DFT results

Y diffusion along the coincidence interface between Rh (111) and the Al-terminated (0001) face of α-Al2O3, matched at 3:1 surface cells, rotated by 30°, Al2O3 strained by -2.2% and -2.2% / r²SCAN (remark: this method missed its lab check; an idealized interface; the cell's two interfaces act on each other across the thin layer) / energy of the substitutional Y above the most stable state of Y there: 0.10 eV / energy of the pair of substitutional Y and a vacancy on Rh sites above the most stable state of Y there: 0.00 eV